Q: What does DFT-PBEsol give for SnC (P63mc) (-2.4% uniaxial strain along [1-100])?
A: The length of lattice vector a is 3.495 Å, the unit cell dimension c is 11.65 Å, the volumetric mass density is 6.939 g/cc, the mean distance to the closest neighbouring atom is 2.155 Å, the minimum first-shell distance around C is 2.154 Å and the distance from C to its farthest first-shell neighbor is 2.178 Å.